Cu2O (space group Pn-3m), interstitial F; HSE06; distance from the F atom to its nearest neighbour, Cu (charge 0) 1.89 Å; distance from the F atom to its nearest neighbour, Cu (charge -1) 2.09 Å
Cu (111), bare, tricarbonyl(2,3-dimethylbutadiene)ruthenium adsorbed on a full inhibitor layer of butanethiol (bound by BuSH → C4H9S* + ½ H2; 6.1 per nm²), less one molecule per cell,, 1.48 nm² cell; r²SCAN+rVV10; shortest distance from the molecule's H to an inhibitor's H 2.22 Å; height of the precursor's Ru above the undisturbed layer's top heavy atom 1.8 Å; net Bader charge of the adsorbed molecule -0.01 e
gaseous AsO(OH)2⁺, singlet, cation of: dihydroxooxoarsenic; ωB97X-D3(BJ); shortest As-O distance (center to ligand) 1.578 Å; longest As-O distance (center to ligand) 1.674 Å; smallest O-As-O angle 101 degrees; largest O-As-O angle 129 degrees
amorphous InGaZnO_x (In/Ga/Zn molar ratio 2/1/2), Zn atom (with a share of the trapped electrons; neighbours O at 1.94, 1.98 and 2.21 Å; nearest metal In at 2.71 Å; 4.77 Å from the defect) at interstitial H (charge -1; as a hydroxyl; nearest metals In at 2.6 Å, Zn at 2.7 Å, In at 2.7 Å, In at 2.7 Å and In at 2.8 Å); LAK ΔSCF on r²SCAN geometries (remark: not checked against measurements; a learned potential made the glass; it may ionize in a larger cell; metals trap two of the electrons, and in HSE06 such forms are almost never as stable as charge +1; includes a lasting rearrangement of the glass; without the cell's charged background, about 0.2 eV higher per unit of positive charge); core-level Zn 2p binding-energy shift (relative to its element's mean in the defect-free film) -0.43 eV
c-silicon, defect pair of boron at a substitutional site and a lithium interstitial defect, charge 0, C3v symmetry, local vibrational mode: the highest of 2, mainly a stretch of Si-B; RPBE at r²SCAN's lattice; harmonic wavenumber (64-site cell, one k-point) 638 cm-1
α-Si3N4 (space group P31c), Zn on Si's site, on the 6c site with 4 N neighbours at a mean 1.73 Å, with the pure elements as reservoirs; HSE06 (remark: not checked against measurements); formation energy with Fermi level in mid gap 3.25 eV; most stable charge with Fermi level in mid gap -2 e; formation energy with Fermi level at valence band top (charge 0) 7.03 eV; formation energy with Fermi level at valence band top (charge -1) 7.83 eV; formation energy with Fermi level at valence band top (charge -2) 9.38 eV
amorphous InGaZnO_x (In/Ga/Zn molar ratio 3/1/2), O atom (bonded to 3 In at 2.02 to 2.14 Å), defect-free, quenched sample 4; r2SCAN (remark: such values missed their lab check; a learned potential made the glass); quadrupole coupling C_Q of ¹⁷O 5.79 MHz; field-gradient asymmetry η 0.08
iron–bromine neutral-atom pair in isolation, lowest electronic state found, classical scattering by the repulsive part of the potential, by centre-of-mass energy; scalar-relativistic LDA (remark: not checked against measurements); momentum-transfer cross section (at 100 eV) 3.68 Å²; momentum-transfer cross section (at 300 eV) 2.33 Å²; momentum-transfer cross section (at 1000 eV) 1.26 Å²; momentum-transfer cross section (at 3000 eV) 0.633 Å²
Ba-substituted perovskite SrTiO₃ (1 Ba on Sr sites per 4 formula units), (111) film at -2% biaxial strain, space group Pm; PBEsol (remark: not checked against measurements; for one orientation of the dopants); strain energy relative to the stress-free cell 52.6 meV per formula unit; mean in-plane stress (positive if tensile) -7.4 GPa
the Li adatom on Al/Li-terminated L12 Al3Li(110), top atoms shifted to the lowest form found in the cut's own cell; RPBE + transition-state theory with r²SCAN vibrations (remark: the same calculation in r2SCAN missed its lab check on pure metals' adatoms; this form of the face wouldn't be stable in equilibrium); log10 of the defect's own diffusion coefficient in cm²/s at 300 °C (along [001]) -6.3
an O vacancy with added H near the interface of amorphous Al2O3 on bixbyite In2O3(001), 1.9 Å into the amorphous Al2O3 from interface 1; r2SCAN (remark: one site in one model; includes a wider rearrangement of the stack; a lower structure may be missing; the passivant doesn't stay bonded at the defect; its depth differs with its charge; not checked against measurements); binding energy (positive if bound) relative to interstitial H 4.9 Å into the amorphous Al2O3 (Fermi level at the VBM of bixbyite In2O3) 0.97 eV; binding energy (positive if bound) relative to interstitial H 4.9 Å into the amorphous Al2O3 (Fermi level at the CBM of bixbyite In2O3) 0.97 eV
AlN(10-10) with 1 ML NH₂ atop surface Al and 1 ML H atop surface N (one per site), band of the N-H stretch of hydrogen-bonded NH bonded to three Al (one mode per cell) at the reacting site after the step N-H* + HfCl4 → N-HfCl3* + HCl, 0.9 nm² cell; rev-vdW-DF2 (remark: not checked against measurements; the product may have lower forms); infrared intensity (per cell, field normal to the surface) 35 km/mol
asymmetric 44.4° grain boundary (1 -11 5)/(-1 -1 1) (Σ21) in bcc Mo; r2SCAN (remark: not checked against measurements); grain boundary energy 2.18 J/m²
CH₃N(CH₂)CH₃* dissociation to CH₃N(CH)CH₃* + H* on the NiAl(110) surface exposing both Al and Ni; r²SCAN+rVV10//rev-vdW-DF2 (remark: the same calculation in rev-vdW-DF2 missed its lab check); activation barrier from the adsorbed reactant 0.66 eV
α-aluminum oxide, phosphorus on the oxygen site, charge +5, P relaxed off the site, like an interstitial beside a vacancy, no free-carrier scattering, 1e20 defects/cm³, averaged over directions; r²SCAN + T-matrix and Boltzmann transport (remark: this method missed its lab check on dopants that give free carriers; the defect's scattering is probably a little low); lattice thermal conductivity at 300 K (with only the defect's force-constant change) 24.6 W/(m K)
breakdown of surface-bound Al(CH₃CH(CH₂)CH₃)Br₂ into AlBr₂ and CH₃CH(CH₂)CH₃ adsorbates on the aluminum-terminated (110) face of γ-phase TiAl; RPBE//rev-vdW-DF2 (remark: this method puts whole depositions too far uphill); reaction energy (each species adsorbed separately) 0.06 eV